Computed values

ωB97M-V/SMD//B3LYP-D4 predicts that the first transition state in the aqueous cleavage of the Zr-O bond of Zr(OSiH3)2(OH)-OSiH3 (a cluster model of a silicate of Zr) by H2O2 (keeping its O-O bond) (3 further explicit waters, etchant at 1 mol/L, a path on which the metal first binds the new group; at this point: Zr-O forms) has a Wiberg bond index of the Zr–O bond to the leaving group of 0.90, an IAO net charge q(Zr) of the central atom of 1.77 e, a q_IAO(leaving O) of -0.90 e and a WBI of the forming Zr–O bond of 0.07.

ωB97M-V/SMD//B3LYP-D4 gives the first transition state in the aqueous cleavage of the Zr-O bond of ZrF3-OSi(OH)3 (a cluster model of a silicate of Zr) by HF2⁻ (3 further explicit waters, etchant at 1 mol/L, a path on which the metal first binds the new group; at this point: Zr-F forms and H transfer) a Wiberg bond index of the Zr–O bond to the leaving group of 0.74, an IAO net charge q(Zr) of the central atom of 1.86 e, a q_IAO(leaving O) of -0.97 e and a WBI of the forming Zr–F bond of 0.08.

ωB97M-V/SMD//B3LYP-D4 predicts that the second intermediate in the aqueous cleavage of the Zr-O bond of Zr(OH)3-OZr(OH)3 (a cluster model of ZrO2) by HF with H3O⁺ (3 further explicit waters, etchant at 1 mol/L, its parts already together, a path on which the metal first binds the new group; at this point: with the bond whole and a new group other than water on the metal) has a Wiberg bond index of the Zr–O bond to the leaving group of 0.46, an IAO net charge q(Zr) of the central atom of 1.78 e, a q_IAO(leaving O) of -0.81 e and a bond order (Wiberg) of the new Zr–F linkage of 0.68.